Calculated properties

amorphous InGaZnO₄ with a low mass density of 5.24 g cm⁻³, O atom (bonded to 2 Ga and 1 Zn; 2.72 Å from the defect) at an O vacancy holding one H (charge +1; as H on metal; the missing O was bonded to 2 Ga and 1 Zn; nearest metals Ga at 1.7 Å, Ga at 1.8 Å, Zn at 3.4 Å, Ga at 3.9 Å and In at 3.9 Å) by r2SCAN (remark: not checked against measurements; a learned potential made the glass; without the cell's charged background, about 0.2 eV higher per unit of positive charge; with the core hole its sign may differ) => initial-state chemical shift of the O 1s binding energy from its mean in the defect-free film 0.28 eV, O 1s BE shift (initial state only, same atom, defective minus pristine) 0.18 eV
amorphous mixed oxide of indium, gallium and zinc in the atomic proportions 4:1:1, O atom (neighbours Ga at 1.85 Å (which has 5 O), In at 2.03 Å (4 O), In at 2.14 Å (6 O)), defect-free, melt-quenched sample 2 by r2SCAN (remark: not checked against measurements; a learned potential made the glass) => initial-state chemical shift of the O 1s binding energy from its mean in the defect-free film -0.02 eV
amorphous mixed oxide of indium, gallium and zinc in the atomic proportions 2:1:1, O atom (bonded to 4 In; 3.73 Å from the defect) at an O vacancy (charge 0; the missing O was bonded to 3 In and 1 Ga; nearest metals In at 1.8 Å, Ga at 1.9 Å, In at 2.6 Å, In at 3.4 Å and In at 3.6 Å) by r2SCAN (remark: not checked against measurements; a learned potential made the glass; with the core hole its sign may differ) => initial-state chemical shift of the O 1s binding energy from its mean in the defect-free film -0.03 eV, O 1s BE shift (initial state only, same atom, defective minus pristine) -0.02 eV
amorphous mixed oxide of indium, gallium and zinc in the atomic proportions 1:3:6, O atom (of a hydroxyl; neighbours Zn at 1.94 Å (which has 3 O), Zn at 2.01 Å (4 O), Zn at 2.15 Å (4 O); H at 0.994 Å; 0.99 Å from the defect) at interstitial H (charge +1; as a hydroxyl; nearest metals Zn at 2.4 Å, Zn at 2.5 Å, Zn at 2.5 Å, Zn at 2.6 Å and Ga at 2.8 Å) by r2SCAN (remark: not checked against measurements; a learned potential made the glass; without the cell's charged background, about 0.2 eV higher per unit of positive charge; with the core hole its sign may differ) => initial-state chemical shift of the O 1s binding energy from its mean in the defect-free film 1.49 eV, O 1s BE shift (initial state only, same atom, defective minus pristine) 1.78 eV
amorphous gallium-zinc oxide (1:2 Ga:Zn), O atom (bonded to 1 Ga and 3 Zn; 3.27 Å from the defect) at an O vacancy (charge 0; the missing O was bonded to 4 Zn; nearest metals Zn at 1.5 Å, Zn at 1.5 Å, Zn at 1.8 Å, Ga at 2.9 Å and Zn at 3.0 Å) by r2SCAN (remark: not checked against measurements; a learned potential made the glass; with the core hole its sign may differ) => initial-state chemical shift of the O 1s binding energy from its mean in the defect-free film -0.65 eV, O 1s BE shift (initial state only, same atom, defective minus pristine) -0.21 eV
amorphous In-Ga-Zn oxide (In:Ga:Zn = 4:2:3), O atom (bonded to 1 In and 2 Zn; 3.44 Å from the defect) at interstitial H (charge -1; as H on metal; nearest metals Ga at 1.8 Å, In at 1.8 Å, Zn at 2.5 Å, In at 2.8 Å and Ga at 2.8 Å) by r2SCAN (remark: not checked against measurements; a learned potential made the glass; usually not the lowest form at this charge; without the cell's charged background, about 0.2 eV higher per unit of positive charge; with the core hole its sign may differ) => initial-state chemical shift of the O 1s binding energy from its mean in the defect-free film -0.08 eV, O 1s BE shift (initial state only, same atom, defective minus pristine) 0.11 eV
amorphous In-Ga-Zn oxide (In:Ga:Zn = 10:1:1), O atom (bonded to 4 In; 2.80 Å from the defect) at an O vacancy holding one H (charge -1; as H on metal; the missing O was bonded to 4 In; nearest metals In at 2.2 Å, In at 2.2 Å, In at 2.2 Å, In at 2.3 Å and In at 3.6 Å) by r2SCAN (remark: not checked against measurements; a learned potential made the glass; it may ionize in a larger cell; metals trap two of the electrons, and in HSE06 such forms are almost never as stable as charge +1; without the cell's charged background, about 0.2 eV higher per unit of positive charge; with the core hole its sign may differ) => initial-state chemical shift of the O 1s binding energy from its mean in the defect-free film -0.40 eV, O 1s BE shift (initial state only, same atom, defective minus pristine) -0.07 eV